Simulation summary

Within DFT (PBEsol), SiGe$_{2}$ (#44) is found to have a computed minimum direct band gap of 0.976 eV.
Within MS2, D019 MoIr$_{3}$ is found to have a near-Fermi-level density of states (DOS, window half-width ≈ 0.2 eV) of 0.579 states/eV per atom.
Within DFT (PBEsol), SrRuFeGe₂ (strontium ruthenium iron germanide) (#22) is found to have a magnetic moment of 0.31 μB per atom.
TiPt$_{2}$Se$_{6}$ (#164) (pressurized to 8 GPa) was studied in MS-B86bl, where its computed E$_{g}$ equals 0.00 eV.
Within rMS-RPBEl, SrCaSn$_{4}$Se$_{6}$ (#12) (remark: doubtful) is found to have an effective mass of electrons of 0.17 m0.
Within r2SCAN meta-GGA, TiNiCuAl (#216) (pressurized to 12 GPa) is found to have a mean atomic volume of 12.1 Å³/atom.
Within DFT (PBEsol), TaRu$_{3}$Ge$_{2}$ (#123) (uniaxial strain ∥ [001]: +0.8%) is found to have a mean atomic volume of 14.1 Å³/atom.
Within BEEF-vdW, Sc$_{4}$Ir$_{3}$ (#166) is found to have a computed E$_{g}$ of 0.00 eV.